First-principles data

aqueous [Sn(NO3)(OH)3(H2O)2], octahedral, singlet, ligand bound by 1 O; ligand, in any protonation state: nitrate | B3LYP-D4/C-PCM with no outer waters | O-H bond distance (most positive H) 0.974 angstrom | vibrational ZPE 274.5 kJ mol⁻¹ | CN(Sn) 6
F⁺ fragment ion production via e⁻ + IrF$_{2}$Cl → IrFCl + F⁺ + 2e⁻ in the gas phase | ωB97M-V//ωB97X-D3(BJ) (remark: not checked against measurements) | 0 K thermochemical threshold energy 20.69 eV
clean (100)-oriented TiN surface, reaction Mo(NtBu)2(NMe2)2 → Mo(NtBu)2(NMe2)* + NMe2* (Mo(NtBu)2(NMe2)2 = bis(tert-butylimido)bis(dimethylamido)molybdenum) at a full inhibitor layer of acetylacetone (enol) (bound by Hacac → C5H7O2* + ½ H2; 3.4 per nm²), 1.78 nm² cell | r2SCAN+rVV10 (remark: not checked against measurements; from a constrained structure, not a true saddle; its electronic state is in doubt) | reaction barrier from the adsorbed state 4.09 eV
bare Mo(110), C atom (in C2H6N; bonded to 3 H and N; one of 4 alike) of reacted Sn(NMe2)4 (split into C4H12N2Sn (on Mo) and 2 × C2H6N (on Mo)), coverage 0.89 per nm² | PBEsol ΔSCF on r2SCAN+rVV10 geometries (remark: its lab check passed, but had no case like this; other products may be lower) | C 1s XPS peak position on a Fermi-referenced binding-energy scale calibrated with one measured line 285.36 eV
F-terminated β-Ga$_{2}$O$_{3}$(010) (11.6 F/nm²), ligand transfer F* + AlCl(CH3)2 → CH3* + AlFCl(CH3), which hands CH3 to a top Ga atom (originally bonded to 3 F and 2 O; already with 1 CH3 in place of as many F), 1.37 nm² cell | HSE06-D3(BJ)//r2SCAN+rVV10 (remark: not checked against measurements; the surface is metastable, as it has a lower form) | initial-state adsorption energy E$_{ads}$ (negative values indicate binding) -1.93 eV | reaction energy from the separated reactants to the adsorbed products, before desorption -0.63 eV
bond scission of adsorbed CH$_{3}$CH$_{2}$CH$_{2}$ that gives CH$_{3}$CH$_{2}$CH* and H* on platinum (111) | optB88-vdW//rev-vdW-DF2 (remark: the same calculation in rev-vdW-DF2 missed its lab check) | energy barrier for the surface reaction from the adsorbed initial state 0.79 eV
amorphous Si3N4 with 4.3 NH2 and 4.3 NH per nm², reaction NH2* + FC6H4NH2 → C6H5FN* + NH3, 1.16 nm² cell, gas at 10 Pa | transition-state theory on optB88-vdW//r2SCAN+rVV10 (remark: r2SCAN+rVV10 missed its lab check on sticking probabilities; its edge-sharing tetrahedra may be unusually reactive; one patch of a glass that a learned potential made; the adsorbed and transition states count from slightly different forms of the surface; the slab has a lower form; with estimated vibrations) | Arrhenius activation energy of the reaction from the adsorbed state at 250 °C 1.70 eV | common logarithm of the forward reaction rate coefficient (per second, from the adsorbed state) at 250 °C -4.5
the aqueous oxidation of the Ge-H bond of GeH(GeH3)2-H (a cluster model of germanium) by H2SO5, 3 further explicit waters, etchant at 1 mol/L, its parts already together, one-step oxidation | ωB97M-V/SMD//B3LYP-D4 (remark: this method missed its lab check; B3LYP-D4 and ωB97M-V disagree, so the saddle may be misplaced; probably too high, as this functional overestimates saddles with a long O-O bond; ωB97M-V's barriers for Ge and SiGe are far above those from measured etch rates) | free energy of activation ΔG$_{act}$ (25 °C, max. rise from reactants or any prior minimum) 123.0 kJ mol⁻¹ | log10 of the Eyring rate constant per bond (s⁻¹) at 25 °C and 1 M preassociated etchant -8.8
gas-phase dissociative electron attachment e⁻ + Ru(EtCp)Et(CO)2 → RuEt(CO)2 + EtCp⁻ | ωB97M-V//ωB97X-D3(BJ) (remark: not checked against measurements) | 0 K thermochemical threshold energy 2.08 eV
defective CaTiO$_{3}$ (perovskite, 8 f.u. cell, 1 Ti vacancy + 2 O vacancies), lowest arrangement found, stress-free | LDA (remark: not checked against measurements) | energy relative to 0.875 perovskite CaTiO3 + 0.125 rock-salt CaO 440.6 meV per formula unit
Cu$_{3}$Al in Pmmn, (010) top surface, current along [100], single crystal with fully diffuse surfaces, with the a axis shorter than b | r2SCAN + a Boltzmann size-effect model (remark: not checked against measurements; its bulk resistivity comes from a calculation that missed its lab check) | resistivity of a 5 nm wide square wire at 295 K 18.8 μΩ-cm | resistivity of a 10 nm wide square wire at 295 K 11.1 μΩ-cm | resistivity of a 20 nm wide square wire at 295 K 7.15 μΩ-cm
bare Cu(111), reaction RuO4 → RuO3* + O* at a full inhibitor layer of pyridine (bound by pyridine → C5H4N* + ½ H2; 4.7 per nm²), less one molecule per cell,, 1.48 nm² cell, gas at 10 Pa | transition-state theory on rev-vdW-DF2//r2SCAN+rVV10 (remark: not checked against measurements; with estimated vibrations) | Arrhenius activation energy of the reaction from the adsorbed state at 250 °C 0.52 eV | common logarithm of the forward reaction rate coefficient (per second, from the adsorbed state) at 250 °C 8.2 | log10 of the backward rate constant (s⁻¹) at 250 °C 11.1 | log10 of the forward rate per site in s⁻¹ at 250 °C, ignoring the reverse reaction 4.3
gas-phase dissociative electron attachment e⁻ + Hf(SiH3)(OMe)3 → Hf(OMe)3 + SiH3⁻ | r2SCAN-D4//ωB97X-D3(BJ) (remark: not checked against measurements) | 0 K thermochemical threshold energy 1.45 eV
CH$_{4}$/SiO$_{2}$ (single molecule on a pristine free-standing hexagonal bilayer) | r2SCAN+rVV10 (remark: r2SCAN+rVV10 missed its lab check on the few such cases measured) | permeation transition-state energy relative to the gas phase 1.83 eV | energy of physisorption (negative if energetically favourable) -0.131 eV | energy in the potential well inside the pore with respect to the isolated gas species 0.299 eV | penetration barrier relative to the physisorption minimum 1.96 eV | ΔE‡ (in-pore well → highest point of the path through) 1.53 eV
dipolar dissociation (DD) channel e⁻ + CH$_{2}$Cl → H⁻ + [CHCl]⁺ + e⁻ (gas phase) | PBE0-D3(BJ)//ωB97X-D3(BJ) (remark: not checked against measurements) | 0 K thermochemical threshold energy 12.91 eV
Σ41 (540)[001] symmetric tilt grain boundary in bcc W | r2SCAN + Landauer transport (remark: this method missed its lab check) | Sharvin-corrected specific resistance 0.884 fΩ m² | 1 − T̄ (T̄ = mean electron transmission probability) 41.8 % | area-normalized Landauer conductance 0.4734 ×10¹⁵ S/m²
nickel interstitial in hydrogenated SiCN glass, 39 at.% hydrogen, charge +1, mean over cells' lowest sites | r2SCAN (remark: the glass is a bond-switching model) | electrons lost by Ni according to Bader charge analysis 0.55 e | total magnetization 1 μB
gaseous Sr(OH), name: hydroxostrontium | binary-encounter-Bethe (BEB) theory on Hartree-Fock orbitals with an ωB97M-V threshold (remark: not checked against measurements) | electron-impact total ionization cross section (TICS) at 50 eV 7.29 Å² | electron-impact total ionization cross section (TICS) at 70 eV 6.86 Å² | electron-impact total ionization cross section (TICS) at 100 eV 6.15 Å² | electron-impact total ionization cross section (TICS) at 200 eV 4.48 Å² | electron-impact total ionization cross section (TICS) at 500 eV 2.50 Å² | electron-impact total ionization cross section (TICS) at 1000 eV 1.49 Å²
orthorhombic CaTiO3 in Pnma | HSE06 on r2SCAN+rVV10 geometries | theoretical band gap E$_{g}$ 3.97 eV [expt.: band gap = 3.6 eV (approximate)]
dissociative electron capture by gaseous SiH$_{2}$ClBr to give SiH$_{2}$Cl + Br⁻ | B2GP-PLYP-D3(BJ)//ωB97X-D3(BJ) (remark: not checked against measurements) | 0 K thermochemical threshold energy 0.70 eV
reduced-density amorphous InGaZnO$_{4}$ (ρ = 5.24 g cm⁻³), In atom (bonded to 5 O; 3.66 Å from the defect) at an O vacancy (charge 0; the missing O was bonded to 2 In and 2 Zn; nearest metals In at 1.5 Å, Zn at 2.3 Å, In at 2.3 Å, Zn at 3.3 Å and Ga at 3.4 Å) | r2SCAN (remark: not checked against measurements; a learned potential made the glass; with the core hole its sign may differ) | initial-state In 1s core-level binding energy shift relative to the In average in the defect-free film -0.17 eV | In 1s binding energy shift in the initial-state approximation, relative to the same atom without the defect -0.02 eV
wurtzite AlN, Ge at the Al position (GeAl), charge -1, atom: Al with 5 N at 1.95 to 2.05 Å, 4.7 Å from the defect | PBEsol ΔSCF on r2SCAN geometries (remark: such values missed their lab check, which had only other elements) | Al 2p core-level binding energy shift from the defect-free crystal -0.73 eV
dissociative electron capture by gaseous BH$_{2}$(NCO) to give BH(NCO) + H⁻ | r2SCAN-D4//ωB97X-D3(BJ) (remark: not checked against measurements) | 0 K thermochemical threshold energy 3.43 eV
OH/H-terminated Ge(100)-(2×1) (one of each per dimer, all OH on the same side of the dimer row), band of the bend of OH bonded to Ge (3 modes per cell) at the reacting site before the step O-H* + Hf(NEtMe)4 → O-Hf(NEtMe)3* + HNEtMe, 1.3 nm² cell | PBEsol (remark: not checked against measurements; rough, from few k-points) | infrared band strength per cell, summed over the two in-plane axes 710 km/mol
amorphous In-Ga-Zn oxide (In:Ga:Zn = 10:1:1), In atom (bonded to 5 O; 3.93 Å from the defect) at an O vacancy holding two H (charge +2; as one H on metal and a hydroxyl; the missing O was bonded to 2 In, 1 Ga and 1 Zn; nearest metals In at 2.1 Å, Zn at 2.2 Å, In at 2.2 Å, Ga at 2.4 Å and Ga at 3.7 Å) | r2SCAN (remark: such values missed their lab check, which had only other elements; a learned potential made the glass) | C_Q(¹¹⁵In) 183 MHz | quadrupolar asymmetry 0.45
the second transition state in the aqueous cleavage of the Si-H bond of Si(OSiH3)3-H (a cluster model of silicon's native oxide) by water (helped by HF), 3 further explicit waters, etchant at 1 mol/L, associative path; at this point: Si-H breaks and 2 H transfers | B3LYP-D4/C-PCM | r(Si–H_leaving) 1.702 angstrom | imaginary frequency magnitude 497 1/cm
fluorine-modified In$_{2}$O$_{3}$(111) (bixbyite, bare starting surface, 5.1 substitutions/nm², each replacing one O with 2 F), reaction O(surface) + F2(g) → 2 F(surface) + 1/2 O2(g), 1.78 nm² cell | HSE06//r2SCAN+rVV10 (remark: not checked against measurements; a rebuilt layer, which a real surface needn't reach) | coverage-averaged reaction energy, 0 → this coverage -4.62 eV
Rh in Fm$\bar{3}$m, hop of a single Ga impurity into an adjacent Rh vacancy, 2.69 Å jump with fractional vector 0, 0.5, 0.5 | r2SCAN (remark: not checked against measurements) | migration energy E$_{m}$ 0.55 eV
W$_{2}$N in I4$_{1}$/amd, Cu at the N position (CuN) | PBEsol on r2SCAN geometries (remark: not checked against measurements; the host's order may not be its lowest) | solution energy of Cu relative to bulk Cu and N$_{2}$ 4.81 eV
Ta$_{3}$N$_{5}$ in Cmcm, Cu interstitial (Cu$_\text{i}$) | r2SCAN (remark: the spin is unsure; a lower state may be missing) | N$_{unpaired}$ (q = +3) 0.0 | N$_{unpaired}$ (q = +2) 1 | N$_{unpaired}$ (q = +1) 0.0 | μ_Cu in the PAW sphere at defect charge state q = +2 0.37 μB
amorphous Ta$_{2}$O$_{5}$ with 4.7×10¹⁴ OH/cm², reaction Hf(OiPr)4 → Hf(OiPr)3* + OiPr* (Hf(OiPr)4 = tetraisopropoxohafnium), 1.27 nm² cell, gas at 10 Pa | transition-state theory on r2SCAN+rVV10 (remark: this method missed its lab check on sticking probabilities; crowded by its periodic images; one patch of a glass that a learned potential made; the adsorbed molecule has a nearly broken bond; the saddle may be that of another motion; the slab has a lower form; with estimated vibrations) | log10 of the first-order pre-exponential factor for reaction of the adsorbed species in s⁻¹ at 250 °C 15.6 | common logarithm of the forward reaction rate coefficient (per second, from the adsorbed state) at 250 °C 5.2
a shorted capacitor of tetragonal (P4mm) PbTiO3 (001) between Pt(001) electrodes, 17 cation planes thick, ending in TiO2, fcc Pt strained to fit the film, abrupt single-domain model, with Zr in place of all the outermost cations at its top interface, polarized toward the top interface | LDA on r2SCAN+rVV10 geometries (remark: the same calculation in HSE06 missed its lab check; a band edge is near the Fermi level in r2SCAN+rVV10, so carriers may spill into the film) | E$_{C}$ − E$_{F}$ at the interface that the polarisation points away from 0.80 eV | electron injection barrier at the electrode to which the polarization points 1.47 eV | depth of the valence-band maximum below the electrode Fermi level (P away from the interface) 0.87 eV | p-type SBH (polarization into the interface) 0.19 eV